Within rSCAN, a sheet of InGaSSe (R3m) (1 layer) (remark: doubtful) is found to have a harmonic mean of the directional hole effective masses of 3.662 m₀.

Ti₂ZrHfPb₄O₁₂ (I4mm, No. 107) was studied in mBJ, where its harmonic mean of the directional hole effective masses equals 0.629 m₀.